crystal; symmetry; system; method; remark; result
bixbyite In₂O₃; -; S_O, charge +1, spin 1/2, about C1 symmetry, nucleus: O with 4 In at 2.23 to 2.34 Å and 1 S at 2.38 Å, 2.38 Å from the atom with the most spin; HSE06 hybrid DFT; this charge is never the stable one; "principal component of A(¹⁷O) with the smallest absolute value -30.1 MHz; intermediate-magnitude principal value of the ¹⁷O hyperfine tensor -30.3 MHz; ¹⁷O A-tensor eigenvalue of largest magnitude -224 MHz; core contribution to the ¹⁷O Fermi contact term 56.9 MHz"
α-cristobalite SiO2(101) with 4.9 single silanols per nm²; -; band of the O-H stretch of OH bonded to Si (3 modes per cell) at the reacting site before the step O-H* + SiPh(OMe)3 → O-SiPh(OMe)2* + MeOH, 1.6 nm² cell; GGA-PBEsol; "not checked against measurements; rough, from few k-points"; IIR per cell (in-plane, x + y) 1200 km/mol
clean a-InGaZnO₄ slab; -; "surface In atom (bonded to 4 O; 1.1 Å below the surface's top heavy atom)"; PBEsol ΔSCF on r2SCAN+rVV10 geometries; "its lab check passed, but had no case like this; one small patch, and a learned potential made the glass"; In 3d5/2 relative binding energy (substrate line set to zero) -0.06 eV
AlN(101̄0) with NH₂ and H coadsorbed one per site on all first-layer Al and N atoms respectively; -; "band of the bend of NH bonded to Al and Hf (mixed with the rock of NH2 bonded to Al; the lower in wavenumber of 2 such; one mode per cell) at the reacting site after the step N-H* + Hf(NMe2)4 → N-Hf(NMe2)3* + HNMe2, simulation cell of 0.9 nm²"; r2SCAN+rVV10; "noisy force constants; the product may have lower forms"; band position (harmonic approximation) 699 cm-1
amorphous HfO₂ with 6.7 OH/nm²; -; "reaction Hthd → thd* + H* (by O-H scission; Hthd = 2,2,6,6-tetramethyl-3,5-heptanedione (enol)), supercell area of 2.39 nm²"; r2SCAN+rVV10; "an unconfirmed saddle; one patch of a glass that a learned potential made; other bonds change too"; "Bader charge of the reacting Hf atom at the transition state 2.76 e; Bader charge of the reacting H atom at the transition state 0.66 e"
amorphous In-Ga-Zn oxide (In:Ga:Zn = 10:1:1); -; "In atom (bonded to 6 O; 3.73 Å from the defect) at an O vacancy holding one H (charge +1; as H on metal; the missing O was bonded to 4 In; nearest metals In at 2.2 Å, In at 2.2 Å, In at 2.3 Å, In at 2.3 Å and In at 3.4 Å)"; r2SCAN meta-GGA; "not checked against measurements; a learned potential made the glass; without the cell's charged background, about 0.2 eV higher per unit of positive charge; with the core hole its sign may differ"; "In 1s BE shift (initial state only) vs. mean In BE of the defect-free film -0.24 eV; initial-state In 1s core-level binding energy shift relative to the same atom in the defect-free structure 0.31 eV"
the reaction CH3OH* + Br* → CH3O* + HBr* on Mo(111); -; -; harmonic transition-state theory on r2SCAN+rVV10//rev-vdW-DF2; the same calculation in rev-vdW-DF2 missed its lab check on barriers; "base-10 logarithm of the per-site forward rate constant in s⁻¹ at 200 °C and unit coverages -3.6; base-10 logarithm of the per-site forward rate constant in s⁻¹ at 300 °C and unit coverages -0.5; base-10 logarithm of the per-site forward rate constant in s⁻¹ at 400 °C and unit coverages 1.6; log10 kb (s⁻¹ per site, unit coverages) at 300 °C 11.8"
sapphire (Al₂O₃); -; C_O, charge state -2, free-carrier scattering neglected, defect concentration 1 × 10²⁰ cm⁻³, directionally averaged; PBEsol (partly with r2SCAN force constants) + T-matrix and Boltzmann transport; "the same calculation in r2SCAN missed its lab check on dopants that give free carriers; the change in the bonds probably reaches beyond the atoms calculated"; phonon thermal conductivity at 300 K with the defect's mass mismatch but unchanged force constants 36.3 W/(m K)
the gas-phase ligand exchange MoF6 + BCl3 → MoClF5 + BCl2F; -; -; r2SCAN-D4//ωB97X-D3(BJ); not checked against measurements; H(products) − H(reactants) at 298 K -32.4 kJ/mol
bimolecular gas-phase exchange GeCl₄ + SiH₂I₂ → GeCl₃I + SiH₂ClI; -; -; r2SCAN-D4//ωB97X-D3(BJ); not checked against measurements; ΔH‡(298 K) relative to separated reactants on the singlet surface 136.6 kJ/mol
Co3B; Pnma; -; r2SCAN+rVV10//rev-vdW-DF2; not checked against measurements; formation energy -0.1 eV atom⁻¹
electron-impact cracking of PbCl₄ gas to PbCl₃⁺ + Cl + 2e⁻; -; -; r2SCAN-D4//ωB97X-D3(BJ); not checked against measurements; thermochemical onset at 0 K 11.82 eV
second transition state in the aqueous oxidation of the Si-H bond of Si(OH)-H on an edge of a ten-atom cage cut from silicon and capped with H, as on a (100) face (a cluster model of silicon) by peracetic acid; -; "3 further explicit waters, etchant at 1 mol/L, multistep oxidation; at this point: H-O forms, Si-H breaks, O-O breaks and 3 H transfers"; ωB97M-V/SMD//B3LYP-D4; -; "Si-H Wiberg bond order (bond to the leaving group) 0.60; net atomic charge of the silicon centre from intrinsic atomic orbitals 0.83 e; partial charge on the leaving hydrogen from intrinsic atomic orbital analysis -0.16 e"
cassiterite (SnO₂); -; (Hᵢ + Ga_Sn) complex, charge 0, atom: O with 1 Ga at 2.02 Å and 2 Sn at 2.05 to 2.06 Å, 2.0 Å from the defect; r2SCAN ΔSCF; such values missed their lab check; "binding-energy shift of the O 1s photoemission peak from its position in the defect-free material -0.39 eV; initial-state term of ΔEB(O 1s) (defective minus perfect crystal) -0.35 eV; final-state term of the O 1s CLS (referenced to the defect-free bulk) -0.04 eV"
H-covered Si₀.₇₅Ge₀.₂₅(001) 2×1 surface, epitaxially strained by −1.0% to match Si; -; reaction H* + H* → H2(g) (recombinative desorption) at neighbouring atoms of two dimers in one row (Ge-H and Ge-H), surface supercell of 2.36 nm²; r2SCAN+rVV10; one random arrangement of the alloy; "zero-point correction to the activation barrier -0.07 eV; change in zero-point energy on reaction to the separated products -0.14 eV"
Ru; P6₃/mmc; V_Ru; r2SCAN meta-GGA; not checked against measurements; "saddle-point volume minus initial-state volume for a jump along c 2.6 Å³; Vineyard prefactor of the jump rate, c-axis hop 32 THz; magnitude of the imaginary frequency at the saddle point along c 4.6 THz"